DFT results

Rh₅Pt₆Cu (Immm) was studied in r2SCAN + spin-orbit coupling, where its magnetocrystalline anisotropy constant equals 1.39 MJ/m³, its magnetocrystalline energy equals 0.30 meV per magnetic atom, its anisotropy field Ba equals 11 T, its magnetic hardness parameter equals 4.20, its theoretical limit of the magnetic energy product (BH)_max equals 20 kJ/m³ and its spin part of the magnetisation equals 0.32 T.

Within r²SCAN, Sc3FeIn3Ge2 (P-62m) is found to have a DOS at the Fermi level of 0.46 per eV per atom.

Pd₈Al₂S (C2/m) was studied in r²SCAN, where its mean atoms-in-molecules (AIM) charge on Pd equals -0.44 e, its mean atoms-in-molecules (AIM) charge on Al equals 1.94 e and its mean atoms-in-molecules (AIM) charge on S equals -0.38 e.

Within r2SCAN+U+rVV10, HgCrBr₃ (R-3) is found to have a Br quadrupolar coupling magnitude of 212 MHz and a highest Br NQR frequency of 107 MHz.

Within r2SCAN+rVV10, ordered Sn₀.₅Ge₀.₅I₂ (P2/m) is found to have an electron effective mass parallel to the layers of 0.26 m_0, an electron effective mass mn* (density of states) of 0.43 m_0, an effective DOS Nc (T = 300 K) of 7e+18 cm⁻³, an energy separation to the next conduction band of 0.45 eV, an effective hole mass of 1.3 m_0 and a hole mass mh along the layers of 1.0 m_0.

SrCaHfSnO6 (F-43m) was studied in r2SCAN + spin-orbit coupling, where its SO split-off energy equals 0.018 eV, its SOC-induced valence-band spin splitting equals 0.00 meV and its conduction band spin-splitting energy equals 0.00 meV.

CsV3O6(TeO3)2 (P63) was studied in r²SCAN, where its distance to the convex hull equals 4 meV per atom, its E_coh equals 5.00 eV/atom, its ρ_calc equals 4.68 g/cc and its formation energy E_f calculated with spin–orbit coupling (SOC) equals -2.035 eV/atom.

Within r²SCAN, RbCrPuO6 (P21) is found to have an electron effective mass mn* (density of states) of 6.6 m_0, an effective DOS Nc (T = 300 K) of 4.2e+20 cm⁻³, a splitting between the lowest CB and the next like-spin CB of 0.00 eV, an energy separation to the opposite-spin conduction band minimum of 0.02 eV, a hole density-of-states effective mass of 28 m_0 and a valence-band effective DOS at 300 K of 3.7e+21 cm⁻³.